{"compound": "monoclinic Ag2AlGaO4", "space_group": "P2/m, no. 10", "system": "at p = 7.5 GPa", "method": "PBE", "lattice parameter a [Å]": 5.072, "b [Å]": 2.920, "c [Å]": 6.376, "crystallographic density Dx [g cm⁻³]": 6.863, "mean nearest-neighbour distance [Å]": 1.968, "mean distance d_avg of the 2 nearest atoms from the Ag site [Å]": 2.089}
{"compound": "tetragonal GeSi3Sn2", "space_group": "I-4m2, no. 119", "method": "SevenNet-l3i5 (machine-learned potential)", "lowest optical phonon frequency at Γ (imaginary shown as negative) [cm-1]": 76.43}